Crystal, Symmetry, Method, Result
Cs3CePm3S8, R-3m, r2SCAN+rVV10, minimum cerium–sulfur bond distance d_min 2.74 Å; minimum promethium–sulfur bond distance d_min 2.82 Å; minimum cesium–sulfur bond distance d_min 3.50 Å
Zr-Ru compound Zr7Ru3, P63mc, DFT (r2SCAN), minimum zirconium–ruthenium bond distance d_min 2.62 Å
La-Ag-In-Al compound La2Ag3InAl4, P-4m2, DFT (r2SCAN), minimum silver–aluminum bond distance d_min 2.53 Å; minimum indium–aluminum bond distance d_min 2.74 Å; minimum lanthanum–aluminum bond distance d_min 3.38 Å
Na-Tl compound NaTl2, I4/mmm, DFT (r2SCAN), nearest-neighbour Tl–Tl distance 3.32 Å; minimum sodium–thallium bond distance d_min 3.34 Å
Ba2NiSi3, Fmmm, DFT (r2SCAN), minimum nickel–silicon bond distance d_min 2.31 Å; minimum barium–silicon bond distance d_min 3.44 Å
Hf3TiIn, Cmcm, DFT (r2SCAN), minimum hafnium–titanium bond distance d_min 2.96 Å; minimum hafnium–indium bond distance d_min 3.03 Å
barium gold silicide Ba2AuSi3, Fmmm, DFT (r2SCAN), nearest-neighbour Si–Si distance 2.39 Å; minimum gold–silicon bond distance d_min 2.51 Å; minimum barium–silicon bond distance d_min 3.44 Å; minimum barium–gold bond distance d_min 3.52 Å
Mn(SO4)(OH)·2H2O, P21/c, r2SCAN+U+rVV10, minimum hydrogen–oxygen bond distance d_min 0.98 Å; minimum sulfur–oxygen bond distance d_min 1.46 Å; minimum manganese–oxygen bond distance d_min 1.91 Å
Ag-Zn-Al compound Ag7Zn4Al, C2/m, DFT (r2SCAN), minimum silver–aluminum bond distance d_min 2.68 Å; nearest-neighbour Zn–Zn distance 2.68 Å; minimum silver–zinc bond distance d_min 2.69 Å
silver bismuth molybdenum oxide AgBiMo2O8, I-4m2, DFT (r2SCAN), minimum molybdenum–oxygen bond distance d_min 1.77 Å; minimum bismuth–oxygen bond distance d_min 2.37 Å; minimum silver–oxygen bond distance d_min 2.42 Å
SnI4 (tin(IV) iodide), P-43m, r2SCAN+rVV10, minimum tin–iodine bond distance d_min 2.69 Å
Sc2Rh4ZnIn, P4/mmm, DFT (r2SCAN), minimum rhodium–zinc bond distance d_min 2.70 Å; minimum scandium–rhodium bond distance d_min 2.70 Å; minimum rhodium–indium bond distance d_min 2.75 Å
Ga2SeS2, Cc, DFT (r2SCAN), minimum gallium–sulfur bond distance d_min 2.21 Å; minimum gallium–selenium bond distance d_min 2.42 Å
Li2Hg2TeO6, C2/m, DFT (r2SCAN), minimum tellurium–oxygen bond distance d_min 1.87 Å; minimum mercury–oxygen bond distance d_min 2.03 Å; minimum lithium–oxygen bond distance d_min 2.06 Å
Tl6SeI4 (thallium selenoiodide), P4/mnc, r2SCAN+rVV10, minimum thallium–selenium bond distance d_min 2.97 Å; minimum thallium–iodine bond distance d_min 3.46 Å
Ca-Pd-Bi compound Ca2Pd9Bi, P4/mmm, DFT (r2SCAN), minimum palladium–bismuth bond distance d_min 2.86 Å; nearest-neighbour Pd–Pd distance 2.86 Å; minimum calcium–palladium bond distance d_min 2.88 Å
RaTiSi3O9, P-6c2, DFT (r2SCAN), minimum silicon–oxygen bond distance d_min 1.61 Å; minimum titanium–oxygen bond distance d_min 1.95 Å; minimum radium–oxygen bond distance d_min 2.83 Å
K2NiSnO4, C2, r2SCAN+U, minimum nickel–oxygen bond distance d_min 1.97 Å; minimum tin–oxygen bond distance d_min 1.97 Å; minimum potassium–oxygen bond distance d_min 2.64 Å
platinum arsenide PtAs, P-3m1, DFT (r2SCAN), minimum platinum–arsenic bond distance d_min 2.41 Å
CsSc(SO4)2, P-3m1, DFT (r2SCAN), minimum sulfur–oxygen bond distance d_min 1.45 Å; minimum scandium–oxygen bond distance d_min 2.07 Å; minimum cesium–oxygen bond distance d_min 3.23 Å
lanthanum nickel boride LaNi2B2, C2/c, DFT (r2SCAN), nearest-neighbour B–B distance 1.77 Å; minimum nickel–boron bond distance d_min 2.04 Å; minimum lanthanum–boron bond distance d_min 2.81 Å
lithium barium protactinium sulfide LiBa2PaS5, Cmc21, r2SCAN+rVV10, minimum lithium–sulfur bond distance d_min 2.33 Å; minimum protactinium–sulfur bond distance d_min 2.53 Å; minimum barium–sulfur bond distance d_min 3.01 Å
Ti-Nb-Au compound TiNbAu4, P4/mmm, DFT (r2SCAN), minimum titanium–gold bond distance d_min 2.80 Å; minimum niobium–gold bond distance d_min 2.87 Å
Ni12AlB5, Immm, DFT (r2SCAN), nearest-neighbour B–B distance 1.78 Å; minimum nickel–boron bond distance d_min 1.98 Å; minimum nickel–aluminum bond distance d_min 2.39 Å
Hf3Ti2In3, P63/mcm, DFT (r2SCAN), nearest-neighbour Ti–Ti distance 2.80 Å; minimum titanium–indium bond distance d_min 2.88 Å; minimum hafnium–indium bond distance d_min 2.90 Å
Co2NiGe2, Pmma, DFT (r2SCAN), minimum cobalt–germanium bond distance d_min 2.33 Å; nearest-neighbour Ni–Ni distance 2.46 Å
Zn-In-Sn compound ZnIn8Sn2, C2/m, DFT (r2SCAN), minimum zinc–indium bond distance d_min 2.82 Å; minimum indium–tin bond distance d_min 3.11 Å
Zr-Rh-Zn compound Zr2Rh3Zn2, C2/m, DFT (r2SCAN), minimum rhodium–zinc bond distance d_min 2.55 Å; minimum zirconium–rhodium bond distance d_min 2.67 Å
sodium strontium lead oxide Na2Sr3PbO6, C2/m, DFT (r2SCAN), minimum lead–oxygen bond distance d_min 2.26 Å; minimum strontium–oxygen bond distance d_min 2.45 Å; minimum sodium–oxygen bond distance d_min 2.50 Å
Rb2ThBr5Cl, I4mm, r2SCAN+rVV10, minimum thorium–chlorine bond distance d_min 2.66 Å; minimum thorium–bromine bond distance d_min 2.82 Å; minimum rubidium–bromine bond distance d_min 3.81 Å
lithium strontium calcium antimonide Li4Sr2CaSb4, Immm, DFT (r2SCAN), nearest-neighbour Li–Li distance 2.83 Å; minimum lithium–antimony bond distance d_min 2.85 Å; minimum calcium–antimony bond distance d_min 3.27 Å; minimum lithium–strontium bond distance d_min 3.36 Å
cesium thallium chromium bromide Cs2TlCrBr6, Fm-3m, r2SCAN+U+rVV10, minimum chromium–bromine bond distance d_min 2.52 Å; minimum thallium–bromine bond distance d_min 3.07 Å; minimum cesium–bromine bond distance d_min 3.96 Å